Crystal; System; Method; Remark; Result
SiCO glass without hydrogen (carbon content 9 at.%, represented by Si42C10O64); one CO2 molecule, migration bottleneck of one amorphous cell, 10 Si, 1 C and 9 O in the ring, nearest atom of the unperturbed glass 2.43 Å from the centre, shortest contact C···O = 2.52 Å; PBE0-D3(BJ) on r2SCAN+rVV10 geometries; "not checked against measurements; the glass is a bond-switching model; for the intact gas, which may also react with the glass"; "activation energy for permeation, from the gas phase to the top of the easiest path through the glass 0.43 eV; activation energy for diffusion, from the most stable site to the top of the easiest path through the glass 0.90 eV"
low-density amorphous SiO2; one He atom, at the migration bottleneck of one glass model, centred 2.83 Å from the nearest atom before gas insertion, tightest contact 2.85 Å from guest He to host O; r2SCAN on r2SCAN+rVV10 geometries; "not checked against measurements; the glass is a bond-switching model; what the saddle joins is unconfirmed"; "activation energy for permeation, from the gas phase to the top of the easiest path through the glass 0.01 eV; activation energy for diffusion, from the most stable site to the top of the easiest path through the glass 0.02 eV"
amorphous hydrogenated carbon (a-C:H) containing 36 at.% hydrogen (C96H54 model); one NO molecule, bottleneck of a single cell, C17 ring, center 1.46 Å from nearest unperturbed host atom, min. contact N–H 1.98 Å; PBE0-D3(BJ) on r2SCAN+rVV10 geometries; "not checked against measurements; the glass is a bond-switching model; the search can miss sites where the gas takes an electron or reacts; a lower path may be missing"; "activation energy for permeation, from the gas phase to the top of the easiest path through the glass 1.60 eV; activation energy for diffusion, from the most stable site to the top of the easiest path through the glass 1.73 eV"
organosilicate glass (SiCOH) with two methyl groups to three Si (modelled as Si27C18O45H54); one CO molecule, at one cell's bottleneck, centred 1.91 Å from the nearest atom of the undisturbed glass, closest contact C to H 2.48 Å; r2SCAN+rVV10; "not checked against measurements; the glass is a bond-switching model; the top is approximate, as no saddle converged"; "activation energy for permeation, from the gas phase to the top of the easiest path through the glass -0.04 eV; activation energy for diffusion, from the most stable site to the top of the easiest path through the glass 0.16 eV; change in the permeation barrier due to zero-point motion 0.02 eV"
organosilicate glass (SiCOH) with CH3/Si = 1/3 (Si30C10O55H30 model); one Xe atom, at the migration bottleneck of one glass model, centred 2.05 Å from the nearest atom before gas insertion, tightest contact 2.82 Å from guest Xe to host H; r2SCAN on r2SCAN+rVV10 geometries; "not checked against measurements; the glass is a bond-switching model"; "activation energy for permeation, from the gas phase to the top of the easiest path through the glass 1.12 eV; activation energy for diffusion, from the most stable site to the top of the easiest path through the glass 1.08 eV"
hydrogenated amorphous silicon carbide (SiC:H) with 42% H (modelled as Si40C44H60); one triplet O2 molecule, at one cell's bottleneck, in a ring of 9 Si and 9 C atoms, centred 1.55 Å from the nearest atom of the undisturbed glass, closest contact O to H 1.79 Å; rev-vdW-DF2 on r2SCAN+rVV10 geometries; "not checked against measurements; the glass is a bond-switching model; the search can miss sites where the gas takes an electron or reacts"; "activation energy for permeation, from the gas phase to the top of the easiest path through the glass 1.54 eV; activation energy for diffusion, from the most stable site to the top of the easiest path through the glass 1.87 eV"
hydrogenated amorphous silicon carbonitride (SiCN:H) with 21% H (modelled as Si46N32C26H28); one triplet O2 molecule; rev-vdW-DF2 on r2SCAN+rVV10 geometries; "not checked against measurements; the glass is a bond-switching model; the search can miss sites where the gas takes an electron or reacts; for the intact gas, which may also react with the glass; may be too low, as a cell with no path isn't counted; in some cells another electronic state may be lower"; "median Ea for permeation (highest transition state on the easiest route through the glass vs. the free gas, n = 3 cells) 1.16 eV; median diffusion barrier over 3 cells (highest point on the lowest-barrier path through the glass, relative to the lowest-energy site) 1.47 eV"
hydrogenated amorphous silicon carbon nitride (SiCN:H) with 39 at.% H (model composition Si36N22C28H54); one N2 molecule, at the migration bottleneck of one glass model, centred 2.04 Å from the nearest atom before gas insertion, tightest contact 2.09 Å from guest N to host H; r2SCAN on r2SCAN+rVV10 geometries; "not checked against measurements; the glass is a bond-switching model; the top is approximate, as no saddle converged"; "activation energy for permeation, from the gas phase to the top of the easiest path through the glass 0.69 eV; activation energy for diffusion, from the most stable site to the top of the easiest path through the glass 0.56 eV"
a-Si4O5N2; one He atom, at the bottleneck of one simulation cell, within a ring of 6 Si, 3 N and 3 O, centered 2.04 Å from the nearest atom of the unperturbed glass, shortest contact He···O 2.27 Å; r2SCAN on r2SCAN+rVV10 geometries; "not checked against measurements; a learned potential made the glass"; "activation energy for permeation, from the gas phase to the top of the easiest path through the glass 0.38 eV; activation energy for diffusion, from the most stable site to the top of the easiest path through the glass 0.38 eV"
organosilicate glass (SiCOH) with one methyl group to each Si (modelled as Si22C22O33H66); one He atom; r2SCAN+rVV10; "not checked against measurements; the glass is a bond-switching model; in some cells the top is approximate, as no saddle converged"; "median Ea for permeation (highest transition state on the easiest route through the glass vs. the free gas, n = 5 cells) 0.18 eV; zero-point-corrected permeation barrier (maximum along the most favorable pathway through the glass, referenced to the isolated gas-phase species, median of 5 simulation cells) 0.22 eV; median diffusion barrier over 5 cells (highest point on the lowest-barrier path through the glass, relative to the lowest-energy site) 0.21 eV; ZPE-corrected diffusion barrier (highest point on the lowest-barrier path through the glass, relative to the most stable site, median of 5 cells) 0.23 eV"
a-Si:H with C_H = 10 at.% (simulation cell: H12Si108); one NH3 molecule, passing through the 12-membered silicon ring at one cell's bottleneck, centered 2.25 Å from the nearest atom of the glass before gas insertion, closest approach H to H 1.79 Å; rev-vdW-DF2 on r2SCAN+rVV10 geometries; "not checked against measurements; a learned potential made the glass; bonds of the glass change; for the intact gas, which may also react with the glass; another electronic state may be lower; a lower path may be missing"; activation energy for permeation, from the gas phase to the top of the easiest path through the glass 2.50 eV
organosilicate glass (SiCOH) with 25% of its bridges as Si-CH2-Si (Si32C16O48H32 model); one Xe atom, at the bottleneck of one simulation cell, within a ring of 8 Si, 2 C and 6 O, centered 1.61 Å from the nearest atom of the unperturbed glass, shortest contact Xe···O 2.93 Å; r2SCAN+rVV10; "not checked against measurements; the glass is a bond-switching model"; "activation energy for permeation, from the gas phase to the top of the easiest path through the glass 1.41 eV; activation energy for diffusion, from the most stable site to the top of the easiest path through the glass 1.61 eV; change in the permeation barrier due to zero-point motion 0.01 eV"